Computed values

| Formula | System | Method | Remark | log10 of the rate constant from the adsorbed state in s⁻¹ at 250 °C |
|---|---|---|---|---|
| a-HfO2 (6.7 OH/nm²) | reaction O-[C3H9Si]* + InMe3 → O-InMe2* + [C3H9Si]Me (InMe3 = trimethylindium) at a full inhibitor layer of (dimethylamino)trimethylsilane (bound by SiMe3(NMe2) + H* → SiC3H9* + C2H7N; 2.5 per nm²), 1.19 nm² periodic slab, gas held at 10 Pa | transition-state theory on ωB97M-V//r²SCAN+rVV10 | not checked against measurements; from a constrained structure, not a true saddle; one patch of a glass that a learned potential made; with estimated vibrations | -4.0 |